## cubic CaSiO3 perovskite (Pm-3m)
AFQMC results
atomisation energy per atom: 6.094 eV atom⁻¹

## wurtzite gallium phosphide (P6$_3$mc)
AFQMC results
atomisation energy per atom: 3.759 eV atom⁻¹
measured: GaP (F-43m): cohesive energy = 163 kcal/mol